amorphous-phase InGaZnO4, Zn atom (with a share of the trapped electrons; neighbours O at 2.02, 2.04 and 2.08 Å; nearest metal In at 2.63 Å; 2.39 Å from the defect) at interstitial H (charge -1; as a hydroxyl; nearest metals Ga at 2.2 Å, Zn at 2.4 Å, Ga at 2.4 Å, In at 2.9 Å and Ga at 3.0 Å) | r2SCAN ΔSCF (remark: not checked against measurements; a learned potential made the glass; metals trap two of the electrons, and in HSE06 such forms are almost never as stable as charge +1; includes a lasting rearrangement of the glass; without the cell's charged background, about 0.2 eV higher per unit of positive charge) | core-electron binding energy shift ΔCEBE of Zn 2p from the Zn mean in the defect-free film: 0.27 eV